Computed values

Task: estimate the SCAN+rVV10 result for NiPd7Cu4Sn4 (P-43m) (remark: doubtful: it includes the strain energy of another functional's geometry).
Answer: energy of mixing from Ni2CuSn and Pd2CuSn in the Fm-3m structure 10.25 meV/atom